* hydroxylated α-Al2O3(0001) with 5.1 terminal OH and 5.1 bridging OH per nm², with HCl adsorbed, coverage 0.73 per nm², reacted: split into Cl (unbound) and H (on O), 1 Cl-H bond opened: HSE06-D3//r2SCAN+rVV10 (remark: not checked against measurements; other products may be lower) adsorption energy of the reacted state relative to the gas-phase molecule (negative if exothermic) -1.21 eV
* MeSH adsorbed on bare Si(100), with buckled dimers (p(2×2)), coverage 0.85 per nm², reacted: split into CH3S (on Si) and H (on Si), 1 S-H bond opened: ωB97M-V//r2SCAN+rVV10 (remark: the same calculation in r2SCAN+rVV10 missed its lab check; other products may be lower) adsorption energy of the reacted state relative to the gas-phase molecule (negative if exothermic) -2.87 eV